Simulation summary

Zn2YPr2Ca (space group P2_1/m, #11) | r2SCAN meta-GGA | shear elastic modulus: 18 GPa | Young's modulus of elasticity: 46 GPa
FeBe3O4 (space group P-43m, #215) | r²SCAN+U | shear elastic modulus: 74 GPa | Young's modulus of elasticity: 197 GPa
MgTa4O11 (space group C2) | r2SCAN meta-GGA | shear elastic modulus: 86 GPa | Young's modulus of elasticity: 217 GPa
ordered Sc0.5Ga0.5N (space group Pmc2_1, #26) | r2SCAN meta-GGA | shear elastic modulus: 55 GPa | Young's modulus of elasticity: 148 GPa
ScS (space group P6_3/mmc, #194) | r2SCAN meta-GGA | shear elastic modulus: 62 GPa | Young's modulus of elasticity: 156 GPa
Pd3Fe (space group P6_3/mmc, #194) | r2SCAN meta-GGA | shear elastic modulus: 62 GPa | Young's modulus of elasticity: 169 GPa
Li2MgSe2 (space group R3m) | r²SCAN+rVV10 | shear elastic modulus: 16 GPa | Young's modulus of elasticity: 41.7 GPa
ordered LiMg0.5Hg0.375Zn0.125P (space group P-4m2, #115) | r2SCAN meta-GGA | shear elastic modulus: 43 GPa | Young's modulus of elasticity: 103 GPa
SnKS2 (space group R-3m, #166) | r2SCAN meta-GGA | shear elastic modulus: 16 GPa | Young's modulus of elasticity: 43 GPa
Ti4LiN4 (space group I4/m, #87) | DFT (PBEsol) | shear elastic modulus: 133 GPa | Young's modulus of elasticity: 323 GPa
Ti2Zr5N6H2 (space group R-3m, #166) | r2SCAN meta-GGA | shear elastic modulus: 141 GPa | Young's modulus of elasticity: 353 GPa
Bi2Rh3S2 (space group R-3m, #166) | r2SCAN meta-GGA | shear elastic modulus: 38 GPa | Young's modulus of elasticity: 103 GPa
V2CdMg2O8 (space group Cmce, #64) | r2SCAN meta-GGA | shear elastic modulus: 58 GPa | Young's modulus of elasticity: 148 GPa
IrRhB2 (space group P-6m2, #187) | r2SCAN meta-GGA | shear elastic modulus: 120 GPa | Young's modulus of elasticity: 319 GPa
Mg3ZnO8NH3 (space group P2_1, #4) | r²SCAN+rVV10 | shear elastic modulus: 30 GPa | Young's modulus of elasticity: 78 GPa
Sn2S (space group Imma, #74) | r2SCAN meta-GGA | shear elastic modulus: 13 GPa | Young's modulus of elasticity: 33 GPa